Calculated properties

When the reaction SiH(NMe2)3 → SiH(NMe2)2* + NMe2* (SiH(NMe2)3 = tris(dimethylamino)silane) at a full inhibitor layer of butanethiol (bound by BuSH → C4H9* + S* + ½ H2; 2.7 per nm²) on clean (110) surface of tungsten (1.48 nm² cell) is calculated with r2SCAN+rVV10 (remark: an unconfirmed saddle; the inhibitors move aside, over an unknown barrier), the partial charge of the reacting W atom at the transition state from Bader analysis is 0.43 e, the partial charge of the reacting Si atom at the transition state from Bader analysis is 2.81 e and the partial charge of the reacting N atom at the transition state from Bader analysis is -1.15 e.